DFT results

With ωB97M-V//ωB97X-D3(BJ), we obtain for gaseous IF7 (name: iodine heptafluoride) a F 2p character of the orbital vacated on vertical ionization of 100 % and an RMS radius of the orbital vacated by vertical ionization of 2.0 angstrom. With r2SCAN+rVV10, we obtain for wurtzite GaN with 4.17% Y on the cation sublattice (single-domain, fully relaxed Ga$_{46}$Y$_2$N$_{48}$ supercell, one special quasi-random structure) (remark: not checked against measurements) a piezoelectric modulus e$_{33}$ of 0.92 C m⁻², a piezoelectric modulus e$_{31}$ of -0.47 C m⁻², a piezoelectric modulus e$_{15}$ of -0.33 C m⁻² and a clamped-film piezoelectric coefficient e$_{31}$,f of -0.73 C m⁻².